Calculated properties

| Compound | System | Theory | Remark | Average length of the stretching bonds [Å] |
|---|---|---|---|---|
| α-cristobalite SiO2(101) with 4.9 single silanols per nm² | band of the O-H stretch of OH bonded to Hf (the 2nd highest in wavenumber of 3 such; one mode per cell) at the reacting site after the step O-HfCl(OH)2* + H2O → O-Hf(OH)3* + HCl (earlier: HfCl4 binds at O-H and loses Cl as HCl, then H2O replaces the grafted group's Cl with OH, releasing HCl (twice)), 1.6 nm² cell | PBEsol | the product may have lower forms | 0.969 |
| β-Si3N4(0001) with 6.0 NH2 and 6.0 NH per nm² | band of the antisymmetric C-H stretch of CH3 bonded to N (mixed with the antisymmetric C-H stretch of CH3 bonded to C; the higher in wavenumber of 2 such; 2 modes per cell) at the reacting site after the step N-H* + Mo(NtBu)2(NMe2)2 → N-Mo(NtBu)2(NMe2)* + HNMe2, 1.5 nm² cell | PBEsol | the product may have lower forms | 1.103 |